| compound | symmetry | functional | net magnetic moment [μB per atom] |
|---|---|---|---|
| LaNi2As2 | I4/mmm | DFT-PBEsol | 0.00 |
| K2TiS3 | C2/c | r²SCAN+rVV10 | 0.00 |
| Cr2S2BrCl | P3m1 | r²SCAN+rVV10 | 1.00 |
| Cs2BaSrI6 | R3 | r²SCAN+rVV10 | 0.00 |
| YBiSe3 | P21/m | DFT-PBE | 0.00 |
| zinc-blende BeS | - | r²SCAN+rVV10 | 0.00 |
| VF4 | P21/c | r²SCANh | 0.00 |
| Tl2PbCdSe4 | I-42m | r²SCAN+rVV10 | 0.00 |